At the r²SCAN level, PdRhNb14 (Cmmm, No. 65) shows a N_4d(EF) of Nb in states/(eV·Nb atom) of 0.82, a N_4d(EF) of Rh in states/(eV·Rh atom) of 0.40 and a N_4d(EF) of Pd in states/(eV·Pd atom) of 0.35.
According to r2SCAN+rVV10, HfTi4Se10 (P-3m1) has a N_5d(EF) of Hf in states/(eV·Hf atom) of 0.024, a N_3d(EF) of Ti in states/(eV·Ti atom) of 0.28 and a N_4p(EF) of Se in states/(eV·Se atom) of 0.057.
According to r²SCAN, PtCoV2H (P4/mmm, No. 123) has a N_3d(EF) of V in states/(eV·V atom) of 0.76, a N_3d(EF) of Co in states/(eV·Co atom) of 0.40, a N_5d(EF) of Pt in states/(eV·Pt atom) of 0.18 and a N_1s(EF) of H in states/(eV·H atom) of 0.004.
According to r²SCAN, CoVY2Si2C (Cm, No. 8) has a N_4d(EF) of Y in states/(eV·Y atom) of 0.39, a N_3d(EF) of V in states/(eV·V atom) of 1.00, a N_3d(EF) of Co in states/(eV·Co atom) of 0.84, a N_3p(EF) of Si in states/(eV·Si atom) of 0.19 and a N_2p(EF) of C in states/(eV·C atom) of 0.069.
At the r²SCAN level, Sn3Ce4Si (Pm, No. 6) shows a N_5d(EF) of Ce in states/(eV·Ce atom) of 0.39, a N_4f(EF) of Ce in states/(eV·Ce atom) of 0.18, a N_5s(EF) of Sn in states/(eV·Sn atom) of 0.008, a N_5p(EF) of Sn in states/(eV·Sn atom) of 0.11 and a N_3p(EF) of Si in states/(eV·Si atom) of 0.11.
At the r²SCAN level, LaIr3Al2 (P6/mmm) shows a N_5d(EF) of La in states/(eV·La atom) of 0.59, a N_4f(EF) of La in states/(eV·La atom) of 0.089, a N_5d(EF) of Ir in states/(eV·Ir atom) of 0.54 and a N_3p(EF) of Al in states/(eV·Al atom) of 0.36.
According to r²SCAN, Hf2GeSi (Amm2) has a N_5d(EF) of Hf in states/(eV·Hf atom) of 0.33, a N_4s(EF) of Ge in states/(eV·Ge atom) of 0.010, a N_4p(EF) of Ge in states/(eV·Ge atom) of 0.060 and a N_3p(EF) of Si in states/(eV·Si atom) of 0.078.
According to r²SCAN, YScRh2 (Fm-3m) has a N_4d(EF) of Y in states/(eV·Y atom) of 0.25, a N_3d(EF) of Sc in states/(eV·Sc atom) of 0.26 and a N_4d(EF) of Rh in states/(eV·Rh atom) of 0.32.
At the r²SCAN level, La2Pd3CuZn4 (P-4m2) shows a N_5d(EF) of La in states/(eV·La atom) of 1.08, a N_4f(EF) of La in states/(eV·La atom) of 0.11, a N_4d(EF) of Pd in states/(eV·Pd atom) of 0.17, a N_3d(EF) of Cu in states/(eV·Cu atom) of 0.083 and a N_3d(EF) of Zn in states/(eV·Zn atom) of 0.008.
At the r²SCAN level, Ba3Pt2Zn3 (Cmcm) shows a N_5d(EF) of Ba in states/(eV·Ba atom) of 0.80, a N_5d(EF) of Pt in states/(eV·Pt atom) of 0.15 and a N_3d(EF) of Zn in states/(eV·Zn atom) of 0.007.
At the r²SCAN level, LaIr2Si (I41/amd) shows a N_5d(EF) of La in states/(eV·La atom) of 0.29, a N_4f(EF) of La in states/(eV·La atom) of 0.057, a N_5d(EF) of Ir in states/(eV·Ir atom) of 0.28 and a N_3p(EF) of Si in states/(eV·Si atom) of 0.17.
At the r²SCAN level, GaPtNiMg (I-4m2, No. 119) shows a N_3d(EF) of Ni in states/(eV·Ni atom) of 0.41, a N_5d(EF) of Pt in states/(eV·Pt atom) of 0.17, a N_4s(EF) of Ga in states/(eV·Ga atom) of 0.048 and a N_4p(EF) of Ga in states/(eV·Ga atom) of 0.34.